DFT results

When a defect pair of a tantalum dopant on a hafnium site and a scandium dopant on a hafnium site in hafnium(IV) oxide in Pca2$_{1}$ (charge -1, spin 1/2, about C1 symmetry, nucleus: Sc with 7 O at 2.12 to 2.34 Å, part of the defect, 3.67 Å from the atom with the most spin) is calculated with PBEsol on HSE06 geometries (remark: the electron may be partly the host's own), the ∫(ρ↑ − ρ↓) dV over the atom's Voronoi cell is 0.002 electrons.
When an iron dopant on a hafnium site in ordered Hf$_{0.5}$Zr$_{0.5}$O$_{2}$ in Pc (polar orthorhombic phase, Hf and Zr in alternate (001) planes, charge +1, spin 5/2, about C1 symmetry, nucleus: Zr with 7 O at 2.03 to 2.25 Å, 3.31 Å from the atom with the most spin) is calculated with PBEsol on HSE06 geometries (remark: a lower, rearranged state exists; not a gapped ground state in this method), the ∫(ρ↑ − ρ↓) dV over the atom's Voronoi cell is 0.005 electrons.
We ran DD-PBE0 on HSE06 geometries on a gold dopant on a silicon site in 4H-carborundum (4H polytype, charge -1, spin 1, on the hexagonal site of Si, about Cs symmetry, nucleus: Si with 4 C at 1.82 to 1.89 Å, 3.16 Å from the atom with the most spin) (remark: the ground state is unsure) and found that its ∫(ρ↑ − ρ↓) dV over the atom's Voronoi cell is 0.003 electrons.
When a defect pair of a substitutional tellurium impurity and a substitutional antimony impurity in diamond cubic elemental silicon (charge 0, spin 1/2, about C3v symmetry, nucleus: Si with 4 Si at 2.36 Å, 4.46 Å from the atom with the most spin, mean of 3 alike) is calculated with PBEsol on HSE06 geometries (remark: the cell is far too small for this state), the ∫(ρ↑ − ρ↓) dV over the atom's Voronoi cell is 0.003 electrons.
When a tantalum dopant on a gallium site in ZB gallium monoarsenide (charge +1, spin 1/2, about D2d symmetry, nucleus: Ga with 4 As at 2.45 Å, 8.02 Å from the atom with the most spin, mean of 8 alike) is calculated with PBEsol on HSE06 geometries, the ∫(ρ↑ − ρ↓) dV over the atom's Voronoi cell is 0.002 electrons.
We ran PBEsol on HSE06 geometries on Mg on Si's site next to Ti on Si's site in beta-Si3N4 in P63/m (charge -1, spin 1/2, about C1 symmetry, nucleus: Si with 4 N at 1.73 to 1.74 Å, 3.33 Å from the atom with the most spin) and found that its ∫(ρ↑ − ρ↓) dV over the atom's Voronoi cell is 0.002 electrons.